DFT results

* low-density a-InGaZnO4 model with ρ = 4.75 g·cm⁻³, O atom (bonded to 2 In and 1 Ga at 1.84 to 2.14 Å), defect-free, melt-quenched sample 1: HSE06 on r²SCAN geometries (remark: such values missed their lab check; a learned potential made the glass) quadrupole coupling C_Q of ¹⁷O 4.66 MHz